First-principles data

Within PET-OMAD-S (machine-learned potential), Zr4GaC2P [No. 187] is found to have a bulk modulus of 140 GPa.

The (11-20) surface of ordered K0.5Na0.5HgBr3 [No. 148] (d_slab = 14.2 Å) was studied in r2SCAN+SOC (remark: doubtful: it includes the strain energy of another functional's geometry), where its surface energy γ equals 0.1 J/m2.

A neutral Ru-on-W antisite defect in WMo2Ru5 [No. 42] (32-atom supercell, referenced to the pure elements) was studied in DFT (r2SCAN), where its formation energy equals 0.3 eV.

A N-on-C substitution (site 5 of 6) in Ta3MoSi2C6 [No. 156] (1 out of 24) was studied in TASK, where its electronic density of states near the Fermi level (within about 0.4 eV) equals 0.338 states/eV per atom.

O substituting for N (4-fold site) in Ba5NbN4F2 [Amm2] (1 in 16) was studied in HISS, where its electronic density of states near the Fermi level (within about 0.4 eV) equals 0.161 states/eV per atom.

Within DFT (LDA), the (010) surface of ordered Mg0.5Cd0.5S [No. 26] (d_slab = 21.1 Å) is found to have an EA of 4.5 eV.

Nb14MoIn [No. 123] was studied in SOGGA11, where its electronic density of states near the Fermi level (within about 0.4 eV) equals 1.091 states/eV per atom.

Lu4PdAuCu2 [No. 6] was studied in rMS-RPBEl, where its electronic density of states near the Fermi level (within about 0.4 eV) equals 0.642 states/eV per atom.

NaH [Fm-3m] was studied in DFT (LDA), where its E_f equals -0.3 eV atom⁻¹. Experiment gives it a formation enthalpy of -56.31 kJ/mol (rock salt).

The (11-20) surface of ordered Zr0.5Ti0.5As [No. 164] (d_slab = 9.2 Å) was studied in DFT (r2SCAN), where its electronic density of states near the Fermi level (within about 0.2 eV) equals 0.626 states/eV per atom.

Within r2SCAN+SOC, the (010) surface of Mg3LaY2Ir3 [No. 38] (d_slab = 6.3 Å) is found to have an electronic density of states near the Fermi level (within about 0.2 eV) of 0.537 states/eV per atom.

The (10-10) surface of Ca3Au2AgIn3 [No. 189] (d_slab = 13.7 Å) was studied in DFT (PBEsol) (remark: doubtful), where its electronic density of states near the Fermi level (within about 0.2 eV) equals 0.495 states/eV per atom.

Within PET-OMat-S (machine-learned potential), Mg4PdPtCu6 [No. 166] is found to have an atomic volume of 15 Å3/atom.

Within BLYP, the (001) surface of RhPt2Pd8 [No. 12] (d_slab = 5.9 Å) is found to have an electronic density of states near the Fermi level (within about 0.2 eV) of 2.113 states/eV per atom.

The neutral Si self-interstitial in La2Pt4AlSi3 [No. 21] (30 atoms/cell) was studied in DFT (r2SCAN), where its maximum host-atom displacement equals 1.228 angstrom.

Rh4Ni3PtGe4 [No. 215] was studied in DFT (PBEsol), where its atomic volume equals 15 Å3/atom.

A Sb-on-Te substitution in cubic antiperovskite Na3TeH (1 out of 8) was studied in DFT (r2SCAN) (remark: doubtful), where its largest on-site spin moment equals 0.520 μ_B.

Within r2SCAN+D3(BJ), the (11-20) surface of La2ZnVO6 [No. 148] (d_slab = 5.6 Å) is found to have an EA of 2.7 eV.

Within hybrid DFT (HSE06), a neutral Ge monovacancy in PbGeP2O8 [No. 15] (48 atoms/cell) is found to have a theoretical largest energy gap near the Fermi level of 3.952 eV, a theoretical energy of the lowest unoccupied state relative to the highest occupied state of 0.182 eV, a total magnetic moment per cell of 2 μ_B and a largest on-site spin moment of 0.662 μ_B.

RbBrF [No. 139] was studied in SevenNet-l3i5 (machine-learned potential), where its Voigt–Reuss–Hill shear modulus equals 7.24 GPa, its Young's modulus (Voigt–Reuss–Hill average) equals 19.18 GPa, its elastic tensor component C11 equals 28.15 GPa, its elastic tensor component C12 equals 9.53 GPa, its elastic tensor component C13 equals 11.39 GPa and its elastic tensor component C33 equals 48.80 GPa.

Within WC, a Zr-on-La substitution in LaYSbBi [No. 160] (25% Zr substitution) is found to have an electronic density of states near the Fermi level (within about 0.4 eV) of 0.315 states/eV per atom.

Within r2SCAN+D3(BJ), Nb2Pt2S7Br [No. 8] (dopants close together) is found to have a binding energy Eb of the defect pair (negative for attraction) of 0.975 eV.

The (100) surface of MgTl2SiSe4 [I-42m] (4.0 Å film) was studied in DFT (r2SCAN), where its theoretical energy gap equals 1.2 eV.

A neutral Ti vacancy (site 2 of 2) in Ti2V2CrC5 [R3m] (40-atom cell, from the pure elements) was studied in DFT (r2SCAN) (remark: doubtful), where its formation energy equals 7.9 eV.

Within HSEsol, Ge substituting for Sn in Ti5Ga2Sn [Fmmm] (1 in 4) is found to have an electronic density of states near the Fermi level (within about 0.4 eV) of 0.681 states/eV per atom.

The (100) surface of Na2MgSnSe4 [No. 82] (d_slab = 17.2 Å) was studied in hybrid DFT (HSE06) (remark: doubtful: it includes the strain energy of another functional's geometry), where its surface energy γ equals 0.3 J/m2.

Within DFT (r2SCAN), the (110) surface of Ba3Zn2Ge4 [No. 12] (d_slab = 8.2 Å) is found to have a work function φ of 2.9 eV.

The (11-20) surface of La2CuSi [No. 160] (d_slab = 4.2 Å) was studied in DFT (PBEsol), where its electronic density of states near the Fermi level (within about 0.2 eV) equals 0.963 states/eV per atom.

Within r2SCAN+SOC, Cs2NbCl4I2 [No. 139] is found to have an electronic density of states near the Fermi level (within about 0.2 eV) of 1.014 states/eV per atom.

Ti substituting for Sc in Ra2ScCuO4 [P4/mmm] (1 in 4) was studied in DFT (r2SCAN), where its total magnetic moment per cell equals 0.997 μ_B and its largest on-site spin moment equals 0.132 μ_B.

Within vdW-DF, a Hf-on-Ni substitution in Ni2SiO4 [No. 227] (1 out of 8) (remark: doubtful: it includes the strain energy of another functional's geometry) is found to have a substitution energy E_sub of -5.1 eV.

Within DFT (r2SCAN), the (010) surface of ordered Cd0.25Zn0.75S0.75Se0.25 [No. 8] (d_slab = 3.9 Å) is found to have an E_vac − E_VBM of 6.4 eV.